HfZrO4 in Pc, Ga on Hf's site, net spin 0 μB at charge -1 and 1 μB at charge -2; DFT-HSE06 (remark: one charge is never the lowest (negative U); such values missed their lab check); lattice relaxation energy in charge state -1, starting from the relaxed structure of charge state -2 1.38 eV; Huang–Rhys factor S for relaxation in charge state -1 from the geometry of charge state -2 35; accepting-mode phonon energy ħΩ for charge state -1, along the -1/-2 configuration coordinate 35 meV; accepting-mode phonon energy ħΩ for charge state -2, along the -1/-2 configuration coordinate 28 meV
diamond (C), I_C, charge +1; DFT-PBEsol (remark: from a small supercell, whose images affect the defect strongly; the force constants are rough); on-site spring constant k_min of iodine in the most compliant direction 37.6 eV/Å²; middle eigenvalue of the on-site force-constant matrix of I 49.4 eV/Å²; largest eigenvalue of the on-site force-constant matrix of I 49.4 eV/Å²
bare, unpassivated (1̄11) surface of the monoclinic polymorph of HfO₂, C atom (bonded to 3 C and Ru; one of 2 alike) of intact adsorbed Ru(EtCp)2, coverage 0.76 per nm²; r2SCAN ΔSCF on r2SCAN+rVV10 geometries (remark: not checked against measurements); core-level C 1s binding-energy shift (relative to C bonded to 3 C and Ru in gaseous Ru(EtCp)2) 0.20 eV; initial-state part of the C 1s shift (relative to C bonded to 3 C and Ru in gaseous Ru(EtCp)2) 1.02 eV; final-state (screening) part of the C 1s shift (relative to C bonded to 3 C and Ru in gaseous Ru(EtCp)2) -0.82 eV
2H-WSe₂, Sn_W; DFT-HSE06 (remark: a charge may not be stable); donor level (1+/0) above Ev 0.03 eV; donor ionization energy (1+/0) 1.48 eV
(110) surface of molybdenum with a 2×1 superstructure of oxygen in threefold hollows at half-monolayer coverage, N atom (bonded to 2 C and Si) of intact adsorbed SiH3(NiPr2), coverage 0.89 per nm²; r2SCAN on r2SCAN+rVV10 geometries (remark: at best metastable, as a reacted form is lower); ground-state q_Bader(N) -1.55 e
an antiparallel bilayer of ZrSe2 sliding from AbC AcB to AbC BaC stacking, at -4% biaxial strain, sites lettered from the bottom, anions in capitals; optB86b-vdW (remark: not checked against measurements); lattice parameter fixed to that of the isolated monolayer at the same strain 3.613 Å; 2D elastic tensor component C11 of one layer 82.2 N/m; 2D elastic tensor component C12 of one layer 24.1 N/m
t-HfO₂:Fe (P42/nmc) with 12.5% Fe on the cation sublattice and 3.12% charge-compensating V_O on the O sublattice, stress-free, one quasi-random Hf28Fe4O62 cell; HSE06 on r2SCAN+rVV10 geometries (remark: not checked against measurements; the tetragonal cell is distorted, and is tetragonal only on average); computed bandgap (counting any defect levels) 3.56 eV
amorphous ternary oxide containing indium and zinc in a mole ratio of 1 to 1, O atom (bonded to 2 In and 2 Zn; 3.24 Å from the defect) at an O vacancy (charge 0; the missing O was bonded to 3 In and 1 Zn; nearest metals In at 2.0 Å, In at 2.4 Å, Zn at 2.6 Å, In at 2.8 Å and Zn at 3.4 Å); HSE06 on r2SCAN geometries (remark: such values missed their lab check; a learned potential made the glass); ¹⁷O quadrupole coupling C_Q (eQV_zz/h) 2.29 MHz